Simulation summary

compound; space group; system; theory; calculated minimum direct band gap [eV]
triclinic YSc5WO12; P1; under biaxial strain of -2% in the (001) plane; DD-r2SCANH; 5.443
monoclinic Lu4Se5S; Pm; -; DD-RSH-CAM; 2.786